## sapphire (Al2O3), potassium-on-aluminum substitution (K_Al)
HSE results
emission width at 300 K (electron capture at charge -1): 0.90 eV

## rutile GeO2 in P42/mnm, Ga on Ge's site
DD-RSH-CAM results
remark: a lower state may be missing; this method missed its lab check on levels
emission width at 300 K (electron capture at charge 0): 0.79 eV

## monoclinic GaAl7N8 in Cm, cadmium-on-gallium substitution (Cd_Ga), an ordered alloy
HSE results
remark: a lower state may be missing; not checked against measurements
emission width at 300 K (electron capture at charge 0): 0.51 eV

## ZnInGaO4 in R3m, Mn on Zn's site
HSE results
remark: this method missed its lab check on levels
emission width at 300 K (hole capture at charge 0): 0.74 eV

## zinc-blende ZnSe in F-43m, Ti on Zn's site
HSE results
remark: this method missed its lab check on levels
emission width at 300 K (hole capture at charge 0): 0.30 eV

## α-Si3N4 in P31c, barium-on-silicon substitution (Ba_Si), on the 6c site with 4 N neighbours at a mean 1.74 Å
DD-RSH-CAM results
remark: a charge may not be stable
emission width at 300 K (electron capture at charge -1): 0.72 eV

## YAG (Y3Al5O12) in Ia-3d, Zn on Al's site, on the 24d site with 4 O neighbours at a mean 1.77 Å
DD-RSH-CAM results
remark: this method missed its lab check on levels
emission width at 300 K (electron capture at charge 0): 0.80 eV

## 2H-WS2, chlorine-on-sulfur substitution (Cl_S)
DD-RSH-CAM results
remark: this method missed its lab check on levels
emission width at 300 K (hole capture at charge 0): 0.35 eV